Calculated properties

| Crystal | Space group | System | Theory | Remark | Ideal strength normalized by the biaxial modulus |
|---|---|---|---|---|---|
| SiO2 | P3121 | α-quartz structure, in biaxial tension in (11-20), equal strains in the plane, free along its normal | r²SCAN | not checked against measurements; in r2SCAN an instability sets in before the peak | 0.413 |
| Si3N4 | P6_3/m, no. 176 | isostructural with β-Si3N4, under isotropic in-plane tensile strain parallel to (11-20), unconstrained in the perpendicular direction | r²SCAN | not checked against measurements; in r2SCAN an instability sets in before the peak | 0.105 |